| Crystal | System | Functional | Remark | ¹⁷O quadrupolar coupling constant C_Q [MHz] |
|---|---|---|---|---|
| InGaZnO₄ in a low-density amorphous state at 4.75 g/cm³ | O atom (bonded to 2 In, 1 Ga and 1 Zn; 3.00 Å from the defect) at interstitial H (charge -1; as H on metal; nearest metals Ga at 1.7 Å, Zn at 1.7 Å, Zn at 3.4 Å, In at 3.6 Å and Zn at 3.6 Å) | LAK on r²SCAN geometries | such values missed their lab check; a learned potential made the glass; usually not the lowest form at this charge | 2.00 |